Calculated properties

V_O + S near the interface of a-HfO₂ on a-In₂O₃, 0.0 Å into the amorphous HfO2 from interface 1 by TASK (remark: one site in one model; shallow levels aren't counted; the defect moves or rebonds away from this site; includes a wider rearrangement of the stack; a more oxidized form may be more stable; its depth differs with its charge) → stable charge with the Fermi level at the VBM of amorphous In2O3 6 e, stable charge with the Fermi level at the CBM of amorphous In2O3 0.00 e